Compound, System, Theory, Remark, Result
In-Ga-O in the amorphous phase (In:Ga at. ratio 1:5), "Ga atom (bonded to 5 O at 1.86 to 2.05 Å), quenched structure 3, no defects", r2SCAN, such values missed their lab check; a learned potential made the glass, quadrupole interaction constant C_Q of the ⁷¹Ga nucleus -15.1 MHz; asymmetry ηQ of the quadrupole coupling tensor 0.73
Ga-Zn-O in the amorphous phase (Ga:Zn at. ratio 5:1), "Ga atom (bonded to 5 O; 3.99 Å from the defect) at an O vacancy (charge +2; the missing O was bonded to 3 Ga; nearest metals Ga at 1.9 Å, Ga at 2.2 Å, Ga at 2.3 Å, Ga at 3.0 Å and Ga at 3.5 Å)", HSE06 on r²SCAN geometries, such values missed their lab check; a learned potential made the glass, quadrupole interaction constant C_Q of the ⁷¹Ga nucleus -11.4 MHz